A (010) film of BaIr2Sn2 (about 12 Å thick (on the ordered crystal's own axes), with Ge for the outermost Sn) was studied in DFT (PBEsol), where its density of states N(E) averaged over approximately E_F ± 0.2 eV equals 0.460 states/eV per atom.